DFT results

## Zr4As3N in #221
DFT-PBEsol results
remark: doubtful: the cell and its end members may not have kept one structure
mixing energy relative to ZrN and ZrAs in the Fm-3m structure: 375.8 meV atom⁻¹

## Zr2AsN in P4/mmm
PET-OMAD-S (machine-learned potential) results
remark: doubtful: the cell and its end members may not have kept one structure
mixing energy relative to ZrN and ZrAs in the Fm-3m structure: 533.5 meV atom⁻¹